Task: estimate the rev-vdW-DF2 result for Rh(EtCp)(CO) adsorbed on Rh(111).
Answer: shortest Rh_ads–Rh_surf distance 2.57 Å, minimum bond length from adsorbed-species carbon to surface rhodium 1.94 Å, longest C-C bond length in the adsorbate 1.52 Å, maximum Rh–C bond distance in the adsorbate 2.27 Å and intra-adsorbate C–O bond length 1.18 Å